r2SCAN run on RbCu4Se3 (P4/mmm), (001) surface finished: work function = 1.55 eV
r2SCAN run on double perovskite La2MnTiO6, neutral O vacancy defect finished: change of the net moment by a vacancy = 0.00 μB